{"formula": "InGaAl2O6", "sg": "R3", "case": "+3% uniaxial strain along [11-20]", "xc": "PBE", "volume [Å³ per atom]": 10.1}
{"formula": "TiVO4", "sg": "Pc, monoclinic", "case": "[010] axis strained uniaxially by -2.25%", "xc": "PBEsol", "density of states within about 0.4 eV of the Fermi level [states/eV per atom]": 0.377, "spin polarisation near the Fermi level [%]": 82.84, "largest spin moment on one atom [μB]": 0.715, "energy relative to the unstrained cell [meV/atom]": 2.212, "uniaxial stress, positive in tension [GPa]": -3.045}
{"formula": "Sn2HfS6", "sg": "P-3m1, trigonal", "case": "(0001) plane strained biaxially by -2%", "xc": "HSE06@PBE", "theoretical band gap [eV]": 1.89}
{"formula": "Ca2ZrVO6", "sg": "P4/mmm, tetragonal", "xc": "HSE06", "remark": "doubtful", "net magnetic moment [μB per atom]": 0.10}
{"formula": "ScIn3N4", "sg": "Pm-3m", "case": "-1.5% biaxial strain in the (001) plane", "xc": "PBE", "volume [Å³ per atom]": 12.7}
{"formula": "cristobalite-like boron phosphate", "case": "(001) plane strained biaxially by -2%", "xc": "PBE", "remark": "without LO-TO splitting", "highest zone-center phonon frequency [cm⁻¹]": 1083}
{"formula": "WSSe", "case": "free-standing 2D crystal", "xc": "PBEsol", "remark": "doubtful", "electron affinity [eV]": 3.97}
{"formula": "NaLiV2Se4", "sg": "P2/m", "case": "-0.75% uniaxial strain along [001]", "xc": "PBEsol", "lattice constant a [Å]": 6.473, "lattice constant b [Å]": 3.613, "lattice constant c [Å]": 6.555, "density [g/cm³]": 4.849, "mean distance to the nearest neighbour [Å]": 2.603, "shortest distance from V to its first shell of neighbours [Å]": 2.516}
{"formula": "AlAg", "sg": "R-3m, rhombohedral", "xc": "PET-OMAD-S (machine-learned potential)", "bulk modulus [GPa]": 111}
{"formula": "ordered Zr0.5Ti0.5C", "sg": "R-3m, rhombohedral", "xc": "r2SCAN", "remark": "without LO-TO splitting", "highest zone-center phonon frequency [cm⁻¹]": 696}
{"formula": "NbVN2", "sg": "P3m1, trigonal", "case": "(0001) plane strained biaxially by +1%", "xc": "PBE", "volume [Å³ per atom]": 10.0}
{"formula": "NaCl-type mercury telluride", "case": "relaxed from the rocksalt structure", "xc": "HSE06", "theoretical band gap [eV]": 0.00, "experiment": "HgTe (F-43m): band gap = 0.0 eV (300 K)"}